GGA-PBEsol run on InAlN2 (P3m1), +2% biaxial strain in the (11-20) plane, other dimensions held finished: lowest optical phonon at the zone centre (negative if imaginary) = 144.0 cm⁻¹
GGA-PBEsol run on rhombohedral Li₃BiSe₃ (R3c, rhombohedral) finished: lowest optical phonon at the zone centre (negative if imaginary) = 44.60 cm⁻¹, mean electronic relative permittivity = 7.470
MACE-MPA-0 (machine-learned potential) run on WSeTe, two-dimensional structure, under an in-plane biaxial strain of +3% finished: lowest optical phonon at the zone centre (negative if imaginary) = 127.8 cm⁻¹
GGA-PBEsol run on cubic diamond (C), (001)-plane biaxial strain: -1% finished: lowest optical phonon at the zone centre (negative if imaginary) = 1324 cm⁻¹
GFN1-xTB (tight binding) run on trigonal ordered Sn₀.₃₇₅Si₀.₆₂₅ (P3m1, trigonal) finished: lowest optical phonon at the zone centre (negative if imaginary) = 22.01 cm⁻¹
LDA run on Ge3C (P-4m2) finished: lowest optical phonon at the zone centre (negative if imaginary) = 67.29 cm⁻¹
PET-OMAD-S+D3(BJ) (machine-learned potential) run on tetragonal Ir₂ZnB₂ (I4/mmm, tetragonal), (001)-plane biaxial strain: -3.6% finished: lowest optical phonon at the zone centre (negative if imaginary) = 127.4 cm⁻¹
PET-OMat-S (machine-learned potential) run on orthorhombic WTiO₄ (Cmmm, orthorhombic) (remark: doubtful: it relaxed to a cell whose proportions differ from the given one's by over 8%) finished: lowest optical phonon at the zone centre (negative if imaginary) = -244.1 cm⁻¹
GGA-PBE run on trigonal ordered Cd₀.₅Hg₀.₅S (P3m1, trigonal), ε_[0001] = +2%, uniaxial finished: lowest optical phonon at the zone centre (negative if imaginary) = 33.79 cm⁻¹
PET-OMat-S (machine-learned potential) run on hexagonal Ti₂MoAlC₂ (P6₃mc, hexagonal) finished: lowest optical phonon at the zone centre (negative if imaginary) = 69.68 cm⁻¹
GFN1-xTB (tight binding) run on rhombohedral ordered AlAs₀.₇₅Sb₀.₂₅ (R3m, rhombohedral) finished: lowest optical phonon at the zone centre (negative if imaginary) = -28.72 cm⁻¹
SevenNet-l3i5 (machine-learned potential) run on tetragonal ordered Ba₀.₅Ca₀.₅RuO₃ (P4/mmm, tetragonal) finished: lowest optical phonon at the zone centre (negative if imaginary) = -94.13 cm⁻¹
MACE-MPA-0 (machine-learned potential) run on tetragonal KLaHf₂S₆ (P4/mmm, tetragonal) finished: lowest optical phonon at the zone centre (negative if imaginary) = -85.69 cm⁻¹
PET-MAD-S 1.6 (machine-learned potential) run on CuInS2 (P3m1), on the lattice of CuInSe2 finished: lowest optical phonon at the zone centre (negative if imaginary) = 42.84 cm⁻¹
GGA-PBE run on SnO, two-dimensional structure, under an in-plane biaxial strain of +1% finished: lowest optical phonon at the zone centre (negative if imaginary) = 101.6 cm⁻¹
GGA-PBEsol run on hexagonal NbB₂ finished: lowest optical phonon at the zone centre (negative if imaginary) = 434.4 cm⁻¹